DFT results

We ran r²SCAN on monoclinic CH2O2F2 (C2/c) and found that its net spin moment is 0.00 μB/atom. When half-Heusler AlLiSi is calculated with r²SCAN, the net spin moment is 0.00 μB/atom.